Computed values

| compound | space group | case | method | remark | spin-up minus spin-down p occupation in the atom's PAW sphere [electrons] |
|---|---|---|---|---|---|
| alpha-quartz SiO2 | P3221 | Zr on Si's site next to a vacancy of O, charge +1, spin 1/2, about C1 symmetry, nucleus: O with 2 Si at 1.59 to 1.65 Å, 1.59 Å from the atom with the most spin | hybrid DFT (HSE06) | this charge is never the stable one | 0.057 |